DFT results

low-density amorphous structure of InGaZnO4 at 5.53 grams per cubic centimetre, O atom (bonded to 2 In, 1 Ga and 1 Zn at 1.84 to 2.32 Å), non-defective cell, melt-quench realization 2 / HSE06 on r²SCAN geometries (remark: such values missed their lab check; a learned potential made the glass) / ¹⁷O quadrupolar coupling constant C_Q: 4.15 MHz